Simulation summary

crystal & space group & functional & min. optical phonon freq. at Γ (imag. as negative) [cm⁻¹] \\
\hline
Ag$_7$P & Fm$\bar{3}$m, #225 & GGA-PBEsol & 23.76 \\